Simulation summary

compound & symmetry & system & theory & energy relative to the unstrained cell [meV/atom] & shear stress [GPa] \\
\hline
CoMg$_{2}$Zn$_{3}$ & R$\bar{3}$m & [11$\bar{2}$0]–[1$\bar{1}$00] shear strain: +2.4% & MACE-MPA-0 (machine-learned potential) & 1.124 & 0.971 \\